Simulation summary

Q: What does DFT (PBEsol) give for NbVCO (11-20) (R3m) (4.6 Å thick)?
A: The work function is 3.79 eV.

Task: estimate the DFT-LDA result for a neutral Sb vacancy (next to 2 Se and 4 Te) in a sheet of BiSbSeTe2 (20-atom cell) (remark: doubtful).
Answer: work function 5.29 eV

Task: estimate the DFT (r2SCAN) result for Ga substituting for Ge (site 3 of 6) in SnGe6Si3 (R3m) (1 in 18).
Answer: lattice constant a 4.008 Å, lattice constant c 49.67 Å, mean distance from the doped site to its 4 nearest neighbours 2.440 Å and change in volume per atom -0.183 %

Task: estimate the PW91 result for Fe substituting for Ru in marcasite-type RuSb2 (Pnnm) (under -2.4% of biaxial strain in the (001) plane, 12.5% Fe) (remark: doubtful: the moment doesn't fit the electron count, so bands are partly filled on this k-mesh).
Answer: net spin moment of the cell 0.555 μB and largest spin moment on one atom 0.777 μB